{"formula": "initially bare TiN(100), with N replaced by 2 O at 5.6 per nm²", "case": "recoil ejection of TiO from the surface, outward normal kick, whole TiO moiety with shared ligands, anchored by 3 Ti-N, 2 Ti-O and 1 O-Ti bonds, Ti 1.77 Å below the highest atom, 0.71 nm² cell, 0 K", "xc": "r2SCAN molecular dynamics", "remark": "not checked against measurements", "estimated residual outward kinetic energy of TiO after escape, for a recoil energy of 13.95 eV [eV]": 2.20, "estimated residual outward kinetic energy of TiO after escape, for a recoil energy of 14.75 eV [eV]": 3.54, "estimated residual outward kinetic energy of TiO after escape, for a recoil energy of 16.49 eV [eV]": 5.91}